Crystal; Space group; Case; observed; Method; Calculated bandgap energy [eV]
Nb4W2Mo3; P-3m1; -; -; HISS; 0.00
Ni1 Sb2(001) slab; Pa-3, no. 205; 12.4 Å film; -; HSE06 hybrid DFT; 0.00
Cd1 Hg2 Mg1 S4; P-4m2, no. 115; -; -; LAK; 1.30
Co1 Fe1 Ti1 V1(110) slab; F-43m, no. 216; 4.1 Å film; -; PBEsol+DMFT; 0.00
rutile SnO2; -; -; band gap = 3.6 eV (tetragonal); HSEsol; 2.83
Rb2 S4 Sr1 Zn2; C2/m, no. 12; -; -; DFT (PBEsol); 2.13
Hf1 S2 Se4 Sn2; C2/m, no. 12; sheet, 2 layers; -; r2SCAN+D3(BJ); 0.61
Ti2CoNi2Si4; P3m1; (11-20) surface, 3.8 Å film; -; DFT (PBEsol); 0.00